Computed values

Within v2-sregTM, tetragonal Co2ZrSi2 (space group I4/mmm, no. 139) (biaxially strained by +3% in the (100) plane) is found to have an electronic DOS in a window of about ±0.2 eV centered on the Fermi energy of 0.485 states/eV per atom.
Within DFT (r2SCAN), In4PSb3 (space group R3m) (-0.75% uniaxial strain along [0001]) is found to have an electronic DOS in a window of about ±0.2 eV centered on the Fermi energy of 0.038 states/eV per atom, a strain energy Es of 0.467 meV/atom and an applied uniaxial stress (σ > 0 for tension) of -0.598 GPa.
Within DFT (PBEsol), rhombohedral Ti3MoSe6 (space group R-3, no. 148) is found to have an electronic DOS in a window of about ±0.2 eV centered on the Fermi energy of 0.649 states/eV per atom, a spin polarisation in the vicinity of the Fermi level of -8.54 % and a largest local magnetic moment (spin contribution) of 0.641 Bohr magnetons.
Within DFT (r2SCAN), tetragonal ThCr2Ge2 (space group I4/mmm, no. 139) (pressurized to 5 GPa) is found to have an electronic DOS in a window of about ±0.2 eV centered on the Fermi energy of 0.387 states/eV per atom and a largest local magnetic moment (spin contribution) of 3.201 Bohr magnetons.
tetragonal ScMn2Ga4 (space group I4/mmm, no. 139) was studied in v2-sregTM, where its electronic DOS in a window of about ±0.2 eV centered on the Fermi energy equals 0.616 states/eV per atom, its spin polarisation in the vicinity of the Fermi level equals -6.65 % and its largest local magnetic moment (spin contribution) equals 2.628 Bohr magnetons.
CeHI2 (space group R3m) was studied in LDA+U, where its electronic DOS in a window of about ±0.2 eV centered on the Fermi energy equals 2.498 states/eV per atom, its average band velocity magnitude at EF equals 0.176 10⁵ m/s, its spin polarisation in the vicinity of the Fermi level equals 99.99 % and its largest local magnetic moment (spin contribution) equals 0.915 Bohr magnetons.
Within DFT (r2SCAN), tetragonal Y5CoPd4 (space group P4/mmm, no. 123) (at the lattice parameters of Y5CoAg4) is found to have an electronic DOS in a window of about ±0.2 eV centered on the Fermi energy of 0.559 states/eV per atom, a spin polarisation in the vicinity of the Fermi level of 2.59 % and a largest local magnetic moment (spin contribution) of 1.618 Bohr magnetons.
cubic SrVF6 (space group Fm-3m, no. 225) (at the lattice parameters of SrMoF6) was studied in r2SCAN+SOC, where its electronic DOS in a window of about ±0.2 eV centered on the Fermi energy equals 1.008 states/eV per atom, its largest local magnetic moment (spin contribution) equals 1.004 Bohr magnetons and its largest single-atom μ_orb (magnitude) equals 0.125 Bohr magnetons.